formula  symmetry  case  theory  remark  result
gaseous Rh(MeCp)(C2H4)2  -  name: bis(ethylene)(methylcyclopentadienyl)rhodium  G0W0@ωB97X-D3(BJ)//ωB97X-D3(BJ)  not checked against measurements  negative of the energy of occupied level 19 relative to vacuum, counted from the highest, degenerate levels grouped 15.0 eV; negative of the energy of occupied level 20 relative to vacuum, counted from the highest, degenerate levels grouped 15.9 eV; negative of the energy of occupied level 21 relative to vacuum, counted from the highest, degenerate levels grouped 16.8 eV; negative of the energy of occupied level 22 relative to vacuum, counted from the highest, degenerate levels grouped 17.7 eV; negative of the energy of occupied level 23 relative to vacuum, counted from the highest, degenerate levels grouped 18.1 eV; negative of the energy of occupied level 24 relative to vacuum, counted from the highest, degenerate levels grouped 18.7 eV
cubic diamond (C)  -  v_C-Sb_C complex, in the lowest form on its migration path  HSE  depends on the cell's size; the same calculation in r2SCAN missed its lab check  relaxation volume at charge -1, Fermi level at the top of the valence band 10.6 Å3; Ω_rel for q = -1 with EF at the conduction-band minimum 9.8 Å3
extra Tl atom in amorphous fluorosilicate glass (SiOF) with 7% F  -  mean over cells' lowest sites  HSE06 on r²SCAN geometries  not checked against measurements; the glass is a bond-switching model; a charge between them is left out, as it didn't stay on the guest; inside a band  (+/3+) CTL above the VBM -0.99 eV
amorphous InGaO_x (In/Ga = 1/2)  -  Ga atom (bonded to 5 O; 3.37 Å from the defect) at an O vacancy with one H 4.3 Å away (charge +1; as H on metal; the missing O was bonded to 1 In and 2 Ga; the metals nearest to the vacant site are Ga at 1.9 Å, In at 2.0 Å, Ga at 2.3 Å, In at 2.9 Å and Ga at 3.5 Å)  HSE06 on r²SCAN geometries  such values missed their lab check; a learned potential made the glass  ⁷¹Ga QCC (C_Q) 14.1 MHz
bond cleavage in CCHCHCC* yielding CHCHC* and C2* on the Sc/Si-terminated (010) facet of ScSi (axes chosen so that c < a < b)  -  -  RPBE//rev-vdW-DF2  -  ETS − EIS, with the adsorbed reactant as initial state 1.00 eV
β-Ga2O3  C2/m  Hf on Ga's site next to interstitial O, in its lowest form at each charge  HSE  the pair may not be bound; the supercell may bias an open shell's anisotropy; not checked against measurements  (+2/+1) charge transition level above the VBM at -1.5% hydrostatic volume change 0.883 eV; (+2/+1) charge transition level above the VBM at +1.5% hydrostatic volume change 0.913 eV; ε(+2/+1) − E_VBM at -2% biaxial (001) strain 0.818 eV; ε(+2/+1) − E_VBM at +2% biaxial (001) strain 0.879 eV; (+2/+1) charge transition level above the VBM at -1% strain under uniaxial stress along [100] 0.903 eV; (+2/+1) charge transition level above the VBM at +1% strain under uniaxial stress along [100] 0.890 eV
encounter complex in the gas-phase protolytic reaction of Ta(CH3)3Cl2 with CH3CH2OH yielding Ta(CH3CH2O)(CH3)3Cl and HCl  -  singlet  PBE0-D3(BJ)//ωB97X-D3(BJ)  not checked against measurements  enthalpy relative to the separated reactants at 298 K -27.7 kJ mol⁻¹
F-43m InSb containing 2.3×10²⁰ cm⁻³ of O_Sb defects (1.56% of Sb sites)  -  periodic array of neutral dopants, at the undoped r2SCAN+rVV10 lattice, no spin-orbit coupling  TASK on r²SCAN geometries  not checked against measurements  computed intrinsic band gap of the host material 0.421 eV
gaseous InCl2(OSiH3)  -  name: dichloro(siloxo)indium  binary-encounter-Bethe (BEB) theory on Hartree-Fock orbitals with an ωB97M-V threshold  this method missed its lab check  total electron ionization (EI) cross-section maximum 14.7 Å²
the reaction Co(tmeda)Cl2* → Co(CH3N(CH2)CH2CH2N(CH3)CH3)Cl2* + H* on Si-terminated CoSi2(111) precovered with 6.1 I per nm²  -  1.49 nm² cell, tmeda: tetramethylethylenediamine  RPBE//rev-vdW-DF2  the layer rearranges into a higher form than its reference, and a lower one may exist; the search may have missed a lower arrangement of the layer; the barrier may be too low, as DFT didn't follow the whole path  Ea,app (from the gas-phase reactant) 3.50 eV
amorphous GaZnO_x (Ga/Zn = 5/1)  -  Ga atom (bonded to 4 O; 3.78 Å from the defect) at an O vacancy holding one H (charge +1; as H on metal; the missing O was bonded to 3 Ga; nearest metals Ga at 1.7 Å, Ga at 1.8 Å, Ga at 2.6 Å, Ga at 3.3 Å and Ga at 3.4 Å)  HSE06 on r²SCAN geometries  such values missed their lab check; a learned potential made the glass; includes a lasting rearrangement of the glass  ⁷¹Ga QCC (C_Q) -21.7 MHz
amorphous Ru72Al18O10 (a-Ru72Al18O10)  -  melt-quenched  GGA-PBEsol  its elements have begun to separate, so it may depend on the cell's size; a learned potential made the glass  typical nearest-neighbor distance rNN among O atoms 2.50 angstrom; typical nearest-neighbour distance from O to Al 1.81 angstrom; typical nearest-neighbour distance from O to Ru 2.44 angstrom; typical nearest-neighbor distance rNN among Al atoms 2.84 angstrom; typical nearest-neighbour distance from Al to Ru 2.51 angstrom; typical nearest-neighbor distance rNN among Ru atoms 2.49 angstrom
surface formed by adsorbing HBr on bare Cu2O(111) at an areal density of 7.3 nm⁻²  -  1.24 nm² cell  r²SCAN+rVV10  a rebuilt layer, which a real surface needn't reach  nbb,broken per simulation cell 28
InGaZnO4 quenched into the amorphous state at 270 K ps⁻¹  -  In atom (bonded to 6 O; 3.01 Å from the defect) at interstitial H (charge +1; as a hydroxyl; nearest metals Zn at 2.3 Å, Zn at 2.5 Å, Ga at 2.7 Å, Ga at 3.0 Å and In at 3.0 Å)  HSE06 on r²SCAN geometries  such values missed their lab check, which had only other elements; a learned potential made the glass  indium-115 quadrupolar coupling C_Q -206 MHz
Ta segregated to the coincidence interface between Cu(111) and C-terminated 3C-SiC(-1-1-1)  -  one solute atom per 0.72 nm², matched at 13:9 surface cells, rotated by 13.9°, SiC strained by -1.4% and -1.4%  GGA-PBEsol  the same calculation in r2SCAN missed its lab check; an idealized interface, with no sites tried inside the SiC  Rice-Wang ΔW_sep per solute, solute retained on the cleaved Cu surface (< 0 embrittling) 1.43 eV
a single Al adatom on bare RuO2(110)  -  -  RPBE  the same calculation in r2SCAN+rVV10 missed its lab check on barriers; the slab's magnetism may be an artefact  adatom migration barrier for hopping in the most favourable direction 0.479 eV; surface migration energy by the hopping mechanism, second easiest direction 1.523 eV